Calculated properties

According to r2SCAN on r2SCAN+rVV10 geometries, a surface Si atom (bonded to Si and 2 Ge, and to I of the adsorbate; 0.7 Å below the adsorbate-free surface's top heavy atom) beside intact adsorbed SiH2I2 on bare Si0.5Ge0.5(100), with buckled dimers (p(2×2)) (coverage 0.82 per nm²) (remark: one random arrangement of the alloy; at best metastable, as a reacted form is lower) has a Bader atomic charge q(Si) in the electronic ground state of 0.08 e and a Bader charge of Si with the core hole (hole charge included) of -0.62 e.

According to PBEsol + defect scattering theory, the C_i-V_Cu complex in cubic Cu (copper) (Fm-3m) has a residual resistivity per atomic percent in the dilute limit of 8.31 μΩ cm per at.%.